{"formula": "TiMoRu2", "sg": "P4/mmm, #123", "xc": "PBEsol", "DOS near E_F (about ±0.2 eV) [states/eV per atom]": 0.746, "⟨v_F⟩ [10⁵ m/s]": 4.396}